Simulation summary

compound, space group, functional, result
PbSnPBi, No. 160, AM05, electronic density of states near the Fermi level (within about 0.2 eV) 0.382 states/eV per atom; average Fermi velocity 7.168 10⁵ m/s
C15 TaV2, No. 227, revTPSS, electronic density of states near the Fermi level (within about 0.2 eV) 1.273 states/eV per atom
Y3Sc3FeSb2, No. 38, vdW-DF-C09, electronic density of states near the Fermi level (within about 0.2 eV) 1.006 states/eV per atom
Mn2NiCo, No. 25, LDA, electronic density of states near the Fermi level (within about 0.2 eV) 1.449 states/eV per atom; average Fermi velocity 2.091 10⁵ m/s; DOS spin polarization near E_F 0.57 %; largest single-site spin moment (m_max) 0.107 μ_B